Calculated properties

crystal; symmetry; system; theory; static k value
lithium peroxide (LiO); P4₂/mnm; at 3 GPa; DFT (r2SCAN); 5.9